DFT results

r²SCAN and r²SCAN+rVV10 gives BaS2 (space group C2/c) a highest polar longitudinal frequency of 223 cm-1. r²SCAN gives Zr2Ni2InSb (space group I-42d) a highest polar longitudinal frequency of 253 cm-1.